Simulation summary

Rb2NaMoF6 (space group Fm-3m), gap: HSE06, wavelength: 589, thickness: 500 | an independent-particle absorption spectrum (r2SCAN, shifted to HSE06's gap) | theoretical absorption onset relative to the band gap: 0.11 eV | polarization anisotropy of the absorption onset: 0.01 eV | optical absorption coefficient α at 589 nm: 0.00 per μm | theoretical maximum solar cell efficiency for a film 500 nm thick: 0.0 % | n at 589 nm: 1.50 | optical anisotropy Δn (589 nm): 0.000